Calculated properties

PaAcO4 (R-3m)
functional: HSE06
calculated VBM–CBM gap: 4.88 eV

SnRb2I2Cl2 (I4/mmm)
functional: HSE06
calculated VBM–CBM gap: 1.90 eV

Sn(SO3)(SO4) (P3)
functional: r²SCAN
calculated VBM–CBM gap: 3.91 eV

defect chalcopyrite Al2CdS4 (I-4)
functional: GW (G0W0 from r2SCAN)
calculated VBM–CBM gap: 4.67 eV
observed: band gap 4.2 eV (tetragonal, approximate)

InCa3P3 (Pnma)
functional: DD-r2SCANH with spin-orbit coupling
calculated VBM–CBM gap: 1.89 eV

YBiF6 (Pmn21)
functional: HSE06
calculated VBM–CBM gap: 6.96 eV

UTl2O4 (Cmce)
functional: HSE06
calculated VBM–CBM gap: 3.32 eV

chalcopyrite InLiTe2 (I-42d)
functional: HSE06
calculated VBM–CBM gap: 2.31 eV
observed: band gap 1.46 eV (chalcopyrite)